First-principles data

We ran a calculation of effective masses (r²SCAN on HSE06's structure, without spin-orbit coupling) on HgCdSi2As4 (I-4) and found that its mh* along the lightest direction is 0.15 m₀, its hole effective mass in the heaviest direction is 0.43 m₀, its vertical energy spacing from the valence band edge to the next band below is 0.27 eV, its minimum energy separation to the next conduction band for states near the CBM is 0.80 eV, its minimum energy spacing between the highest and second-highest valence bands near the band edge is 0.18 eV and its magnitude of the exchange splitting of the conduction band edge is 0.00 eV.

When FeLi4Sb2 (P4122, tetragonal) is calculated with r2SCAN meta-GGA, the mh* along the lightest direction is 0.35 m₀, the hole effective mass in the heaviest direction is 0.88 m₀, the density of states effective mass of holes mdh is 0.87 m₀, the vertical energy spacing from the valence band edge to the next band below is 0.34 eV, the minimum energy spacing between the highest and second-highest valence bands near the band edge is 0.13 eV and the depth of the highest opposite-spin valence state below the valence band maximum is 0.00 eV.

When SnNa2TeO6 (R-3, rhombohedral) is calculated with a calculation of effective masses (r²SCAN on HSE06's structure, without spin-orbit coupling), the mh* along the lightest direction is 1.88 m₀, the hole effective mass in the heaviest direction is 4.41 m₀, the vertical energy spacing from the valence band edge to the next band below is 0.00 eV, the minimum energy separation to the next conduction band for states near the CBM is 5.00 eV and the minimum energy spacing between the highest and second-highest valence bands near the band edge is 0.00 eV.

We ran a calculation of effective masses (r²SCAN on HSE06's structure, without spin-orbit coupling) on TlPt2S3 (P-3m1) and found that its mh* along the lightest direction is 0.68 m₀, its hole effective mass in the heaviest direction is 1.24 m₀, its vertical energy spacing from the valence band edge to the next band below is 0.39 eV, its minimum energy separation to the next conduction band for states near the CBM is 0.35 eV and its minimum energy spacing between the highest and second-highest valence bands near the band edge is 0.18 eV.